r2SCAN+rVV10 predicts that tetrakis(dimethylamido)hafnium adsorbed on W (110), bare (1.13 nm² cell) has a d(Hf_ads–W_surf), shortest of 2.97 Å, a d(N_ads–W_surf), shortest of 2.30 Å, a largest relative Hf–N bond length change (elongation) in the adsorbed molecule of 7 % and a q_Bader of the adsorbed molecule of -0.37 e.
r2SCAN with HSE06 band edges predicts that Ru at the Cd position in zinc-blende CdS (in the growth that favours it most, with chemical potentials relative to the elements of 0 eV for Ru and -0.56 eV for Cd) (remark: an unsure finite-size correction; not checked against measurements) has a defect formation energy at the valence band maximum (q = +3) of 0.62 eV.
transition-state theory on r2SCAN+rVV10 predicts that RuO4 adsorbed on a full inhibitor layer of CF3COOH (bound by CF3COOH → C2O2F3* + ½ H2; 5.6 per nm²), less one molecule per cell, on bare TiN(100) (1.78 nm² cell, gas at 10 Pa) (remark: not checked against measurements; with estimated vibrations) has a log10 of the equilibrium fractional coverage by the intact molecule at 250 °C, ignoring reactions of 0.0.
r²SCAN predicts that S at the O position in alpha-quartz O2Si (charge +2) (remark: such values missed their lab check; metastable, as the same atoms form a lower defect) has an initial-state chemical shift of the oxygen 1s binding energy for one atom 2.3 Å from the centre of the defect, referenced to the perfect lattice of 5.27 eV, an initial-state chemical shift of the oxygen 1s binding energy for one atom 2.5 Å from the centre of the defect, referenced to the perfect lattice of 2.45 eV, an initial-state chemical shift of the oxygen 1s binding energy for one atom 2.7 Å from the centre of the defect, referenced to the perfect lattice of 2.27 eV, an initial-state chemical shift of the oxygen 1s binding energy for one atom 2.8 Å from the centre of the defect, referenced to the perfect lattice of 2.21 eV, an oxygen 1s initial-state core-level shift (CLS) in binding energy with respect to the pristine crystal, for the one atom with the lower value among 2 inequivalent types 3.0 Å from the center of the defect of 2.04 eV and an oxygen 1s initial-state chemical shift in binding energy, referenced to the perfect lattice and averaged over the 2 atoms in the higher-valued of 2 distinct sets lying 3.0 Å from the centre of the defect of 2.17 eV.
PW6B95-D3(BJ)//ωB97X-D3(BJ) predicts that the gas-phase silylation MoCl4 + SiH2Cl2 → Mo(SiHCl2)Cl3 + HCl (remark: not checked against measurements) has a ΔrH(298 K) of 73.8 kJ/mol.
r2SCAN on r2SCAN+rVV10 geometries predicts that a free-standing ZrO2 slab (parent phase: polar orthorhombic Pca21, orientation: (011), cation layers: 8) (polar axis c, with 1 × (O replaced by NH) on each face per 38 Å² cell, faces named by its polarization as cut) (remark: not checked against measurements; the film left that phase as it relaxed, and what it became depends on the search) has an excess energy normalised to surface area, averaged over both sides, taking the crystal and free NH3 and H2O at 0 K as zero of 1.828 J m⁻² and an energy with respect to the bulk monoclinic (P21/c) phase and isolated NH3 and H2O molecules at 0 K of 589.5 meV per cation.
binary-encounter-Bethe (BEB) theory on Hartree-Fock orbitals with an ωB97M-V threshold gives gaseous Zn(vinyl)2 (name: divinylzinc) (remark: not checked against measurements) a σ_ion (total, electron impact, 70 eV) of 12.6 Å², a σ_ion (total, electron impact, 100 eV) of 12.3 Å², a σ_ion (total, electron impact, 200 eV) of 9.99 Å², a σ_ion (total, electron impact, 500 eV) of 6.13 Å² and a σ_ion (total, electron impact, 1000 eV) of 3.83 Å².
optB88-vdW//r2SCAN+rVV10 predicts that bis(ethylcyclopentadienyl)ruthenium adsorbed on a full inhibitor layer of aniline (bound by aniline + OH* → C6H6N* + H2O; 4.2 per nm²) on Cu2O(100) with 5.6 bridging OH per nm² (a model of copper's native oxide) (1.43 nm² cell) (remark: not checked against measurements) has a ΔE_ads for the molecularly adsorbed state (negative = stable) of -0.92 eV.
r2SCAN+rVV10//rev-vdW-DF2 predicts that the reaction CHC* → CH* + C* on Ru(0001) precovered with 3.9 O per nm² (1.02 nm² cell) (remark: not checked against measurements) has a ΔrE for separately adsorbed species of 0.27 eV.
GGA-PBEsol predicts that wurtzite AlN with Be on 8.33% of the cation sites and Ti on 8.33% of the cation sites (stress-free, one quasi-random Al40Be4Ti4N48 cell) (remark: the same calculation in r2SCAN+rVV10 missed its lab check) has an ε∞ perpendicular to c of 5.02 and an ε∞,∥ of 5.45.
PBE0-D3(BJ) predicts that gaseous CHCNH2 has a d_C-H of 1.06 Å, a C-C distance of 1.20 Å, a d_C-N of 1.34 Å and a d_N-H of 1.01 Å.
r²SCAN predicts that C on O's site next to Sr on Hf's site in HfZrO4 in Pc (polar orthorhombic phase, Hf and Zr in alternate (001) planes, charge +4, at a 3-fold site of O, C1 symmetry, local vibrational mode: the 2nd highest of 5) (remark: its lab check passed, but had no case like this; the structure changed as it relaxed) has a ¹²C→¹³C isotope shift of the harmonic frequency for the defect's C atom of -40.5 cm^-1.